Computed values

crystal & space group & method & result \\
\hline
CaMg$_{3}$Cu$_{2}$ & No. 191 & DFT (r2SCAN) & cell volume per atom 21 Å^3/atom \\
Cs2Tl3NpO6 & C2/m & DFT (r2SCAN) & energy spacing of the two uppermost valence bands 0.38 eV \\